DFT results

β-GaO(OH) (Pmn21) by r²SCAN+rVV10 => theoretical direct band gap 4.16 eV; vs measured: GaO(OH) (α, Pnma): optical gap 5.27 eV (direct allowed transition, sol-gel dip-coated film on quartz, UV-VIS absorption)
A-site-ordered perovskite YCu3Co4O12 by r²SCAN+U => atomic volume 8.9 Å³ per atom